DFT results

Within HISS, a N_{O} center in anatase (titanium dioxide) (net spin 0 μB at charge +5 and 1 μB at charge +4) (remark: it has rearranged away from the named sites; one charge is never the lowest (negative U); an unsure charge correction; this method missed its lab check) is found to have a (+5/+4) thermodynamic transition level above the valence band edge of 2.69 eV and a (+5/+4) thermodynamic transition level below the conduction band edge of 1.78 eV.

La on Hf's site next to N on O's site in HfO2 [Pca21] (in its lowest form at each charge) was studied in DD-r²SCAN (remark: its two charges lie on unlike sites or axes; not checked against measurements), where its (+1/0) thermodynamic transition level above the valence band edge equals 2.37 eV, its pressure dependence of the (+1/0) level above EV, d(ET − EV)/dP equals -7 meV/GPa and its linear pressure coefficient of E_CBM − ε(+1/0) equals 19 meV/GPa.

N on O's site in cubic Y2O3 [Ia-3] (net spin 1 μB at charge 0 and 0 μB at charge -1) was studied in HISS (remark: this method missed its lab check), where its (0/-1) thermodynamic transition level above the valence band edge equals 3.19 eV and its (0/-1) thermodynamic transition level below the conduction band edge equals 3.23 eV.

Within DD-r²SCAN, the (Sb_{Si} + Pt_{Si}) complex in silicon-I (net spin 0 μB at charge +1 and 1 μB at charge 0) is found to have a (+1/0) thermodynamic transition level above the valence band edge of 0.53 eV and a (+1/0) thermodynamic transition level below the conduction band edge of 0.61 eV.

Within HSE06, the (W_{Hf} + Al_{Hf}) complex in HZO (HfZrO₄) [Pc, no. 7] (an ordered alloy, in its lowest form at each charge) (remark: not checked against measurements) is found to have a (0/-1) thermodynamic transition level above the valence band edge of 3.87 eV, a pressure dependence of the (0/-1) level above EV, d(ET − EV)/dP of 12 meV/GPa and a linear pressure coefficient of E_CBM − ε(0/-1) of -1 meV/GPa.

A Rh_{Ga} center in β-gallium oxide [C2/m, no. 12] (on the Ga site with 6 O neighbours at a mean 2.00 Å, net spin 2 μB at charge +2 and 1 μB at charge +1) was studied in DD-r²SCAN, where its (+2/+1) thermodynamic transition level above the valence band edge equals 0.82 eV and its (+2/+1) thermodynamic transition level below the conduction band edge equals 4.72 eV.

The (P_{C} + Be_{Si}) complex in 4H-silicon carbide (in its lowest form at each charge) was studied in HSE06 (remark: the spin is unsure; not checked against measurements), where its (+1/0) thermodynamic transition level above the valence band edge equals 0.19 eV, its pressure dependence of the (+1/0) level above EV, d(ET − EV)/dP equals 8 meV/GPa and its linear pressure coefficient of E_CBM − ε(+1/0) equals -6 meV/GPa.

Within HSE06, Na on Ti's site in rhombohedral BaTiO3 [R3m] (remark: the host's gap is unsure) is found to have a (-1/-3) thermodynamic transition level above the valence band edge of 1.14 eV and a (-1/-3) thermodynamic transition level below the conduction band edge of 3.02 eV.

A Ta_{Ga} center in CuAu-type As₂GaIn (an ordered alloy, in its lowest form at each charge) was studied in HSE06 (remark: not checked against measurements), where its (+2/+1) thermodynamic transition level above the valence band edge equals 0.15 eV, its pressure dependence of the (+2/+1) level above EV, d(ET − EV)/dP equals -25 meV/GPa and its linear pressure coefficient of E_CBM − ε(+2/+1) equals 128 meV/GPa.

Within HISS, the (V_{Zn} + F_{O}) complex in B4 zinc oxide (net spin 2 μB at charge +1 and 1 μB at charge 0) (remark: this method missed its lab check) is found to have a (+1/0) thermodynamic transition level above the valence band edge of 0.90 eV and a (+1/0) thermodynamic transition level below the conduction band edge of 2.56 eV.

Within r²SCAN, Bi on La's site in hexagonal La2O3 [P-3m1] (net spin 0 μB at charge 0 and 1 μB at charge -1, in a metastable form at charge 0) (remark: one charge is never the lowest (negative U); this method missed its lab check) is found to have a (0/-1) thermodynamic transition level above the valence band edge of 3.32 eV and a (0/-1) thermodynamic transition level below the conduction band edge of 0.91 eV.

The (V_{O} + Sc_{Mg}) complex in magnesium oxide (MgO) [Fm3̄m, no. 225] (in its lowest form at each charge) was studied in DD-r²SCAN (remark: the pair may not be bound; not checked against measurements), where its (+2/+1) thermodynamic transition level above the valence band edge equals 4.35 eV, its pressure dependence of the (+2/+1) level above EV, d(ET − EV)/dP equals -13 meV/GPa and its linear pressure coefficient of E_CBM − ε(+2/+1) equals 78 meV/GPa.